Computed values

crystal, symmetry, system, method, remark, result
ordered Hg0.2Zn0.8Te, "I-4m2, tetragonal", -, HSE06, -, calculated width of the largest electronic gap close to EF 1.558 eV; calculated HOMO-LUMO gap 1.558 eV
Ru5Rh, "R32, rhombohedral", "(10-10) surface, t_film = 5.4 Å", HISS, -, D(E) averaged from about 0.2 eV below to about 0.2 eV above EF 0.817 states/eV per atom
Pd3AgHg3, "C2/m, monoclinic", -, PET-MAD-S 1.6 (machine-learned potential), -, bulk modulus B 116 GPa
WCoPt2, I4/mmm, -, r²SCAN, -, lattice constant a 3.800 Å; c-axis length 7.863 Å
La2AgP2O, "C2/m, monoclinic", "Cd replacing Ag (CdAg), 1/6 substitution", r2SCAN+SOC, -, substitutional energy 0.53 eV
Rh5AgIn4, P4/mmm, "(101) surface, 12.5 Å film", GGA-PBEsol, -, workfunction 4.05 eV
WSSe, "P-6m2, hexagonal", -, rev-vdW-DF2, -, CBM effective mass 0.44 m₀
GaBP2, "P3m1, trigonal", -, HSE06, -, atomic volume 15.7 Å^3/atom
NbW7, P4/mmm, -, r²SCAN, -, D(E) averaged from about 0.4 eV below to about 0.4 eV above EF 0.377 states/eV per atom
NaLiZnO2, C2/m, -, HSE06, -, calculated direct band gap 3.419 eV
Li2MnTeO6, "C2, monoclinic", -, GGA-PBEsol, -, hole effective mass (harmonic mean over directions) 3.725 m₀; maximum local spin moment 2.477 μB
Ca3V2O8, "C2/m, monoclinic", "Fe replacing Ca (Fe_Ca) (site 1 of 2), 1/12 substitution", r2SCAN+rVV10, doubtful: it includes the strain energy of another functional's geometry, substitutional energy 5.59 eV
GeSi4, I41/amd, "(101) surface, 11.5 Å film, hydrogen-capped", LAK, -, ionization potential 4.84 eV
WPt8, "I4/mmm, tetragonal", "Ag replacing Pt (AgPt) (next to 10 Pt and 2 W), 1/24 substitution", SevenNet-l3i5 (machine-learned potential), -, substitutional energy 0.58 eV
Y2Ni4AlSi3, "C222, orthorhombic", "Bi replacing Si (BiSi) (4-fold site), 1/9 substitution", GGA-PBEsol, -, D(E) averaged from about 0.4 eV below to about 0.4 eV above EF 0.583 states/eV per atom
Ru2NiAl2, "I4mm, tetragonal", "(110) surface, t_film = 8.3 Å", HSE12, -, workfunction 5.00 eV